Simulation summary

Formula	Space group	Case	lab value	Functional	Result
Ga$_{2}$InN$_{3}$	P3m1	O-for-N substitution (next to 1 Ga and 3 In), 1 out of 12	-	LDA	lattice constant a 3.255 Å; lattice constant c 8.144 Å; mean distance from the doped site to its 4 nearest neighbours 2.087 Å; change in volume per atom 0.527 %
α-quartz SiO2	P3221	H substituting for O, 1 in 18	-	r2SCAN	lattice constant a 4.943 Å; lattice constant c 5.496 Å; mean distance from the doped site to its 2 nearest neighbours 1.960 Å; change in volume per atom 5.040 %
In$_{3}$AlP$_{4}$	P$\bar{4}$3m	Ge-for-Al substitution, 1 out of 4	-	r2SCAN	lattice constant a 5.810 Å; mean distance from the doped site to its 4 nearest neighbours 2.454 Å; change in volume per atom 0.869 %
InNiTh	P$\bar{6}$2m	Pt-for-Ni substitution (next to 3 In and 6 Th), 11.1% Pt-doped	-	r2SCAN	lattice constant a 7.373 Å; lattice constant c 4.144 Å; mean distance from the doped site to its 9 nearest neighbours 3.006 Å; change in volume per atom 1.171 %
In2PAs	P3m1	Si substituting for As (site 3 of 3), 16.7% Si	-	r2SCAN	lattice constant a 4.230 Å; lattice constant c 20.93 Å; mean distance from the doped site to its 4 nearest neighbours 2.627 Å; change in volume per atom -0.205 %
Zr$_{3}$Hf$_{3}$N$_{4}$O$_{6}$	Cm	-	-	r2SCAN	lattice constant a 10.53 Å; lattice constant b 4.045 Å; lattice constant c 10.60 Å; β of the conventional cell 90.39 °
CuPdIr$_{2}$B$_{2}$	Cc	-	-	PBE	lattice constant a 6.636 Å; lattice constant b 10.08 Å; lattice constant c 5.486 Å; density 12.99 g/cm³; mean distance to the nearest neighbour 2.143 Å; β of the conventional cell 126.6 °
HfTe$_{2}$	P$\bar{3}$m1	-	a = 3.949, c = 6.651 Å (octahedral coordination)	PBE+D3(BJ)	lattice constant a 3.878 Å; lattice constant c 6.544 Å; density 8.449 g/cm³; mean distance to the nearest neighbour 2.869 Å; mean spacing of the layers 6.544 Å
Bi3SbTe6	Cm	-	-	PBE+D3(BJ)	lattice constant a 20.23 Å; lattice constant b 4.349 Å; lattice constant c 7.541 Å; density 7.637 g/cm³; mean distance to the nearest neighbour 3.064 Å; β of the conventional cell 97.09 °
GaAs	P3m1	-	-	PBE	lattice constant a 4.066 Å; lattice constant c 6.693 Å
NbSF2	P4/mmm	Sc substituting for Nb, 1 in 8	-	PBEsol	lattice constant a 4.051 Å; lattice constant c 4.702 Å; mean distance from the doped site to its 4 nearest neighbours 2.046 Å; change in volume per atom 0.419 %
LiNa$_{5}$C$_{6}$	Imm2	-	-	r2SCAN	lattice constant a 5.321 Å; lattice constant b 12.15 Å; lattice constant c 6.192 Å; density 1.608 g/cm³; mean distance to the nearest neighbour 1.896 Å; shortest distance between two atoms 1.252 Å